Calculated properties

Crystal	Space group	Functional	Remark	Energy of formation [eV per atom]
tetragonal TaCuGa2	P4/mmm	DFT-HSE06	doubtful: it includes the strain energy of another functional's geometry	-0.24
orthorhombic Hg2ZnSSe2	Imm2	DFT-r2SCAN	-	-0.45
In3GaSe2S2	Cm	r2SCAN+rVV10	doubtful: it includes the strain energy of another functional's geometry	-0.66
monoclinic Pd10ZnCd	C2/m	DFT-PBEsol	-	-0.20
TlGa4AlP6	P3m1	DFT-HSE06	-	-0.41
trigonal LaZrBiO6	P312	r2SCAN+D3(BJ)-ATM	-	-2.65
trigonal ZrMoSe3Te	P3m1	revTPSS	doubtful: it includes the strain energy of another functional's geometry	-0.84
BaSrCa2S4	Cmmm	DFT-HSE06	-	-2.23